First-principles data

formula & case & method & remark & lowest segregation energy, referenced to a substitutional site in bulk Rh (negative values favour segregation) [eV] \\
\hline
hafnium at the Σ5 (210)[001] symmetric tilt grain boundary in fcc rhodium & one impurity atom per 0.81 nm² & DFT-r2SCAN & this method missed its lab check & -0.46 \\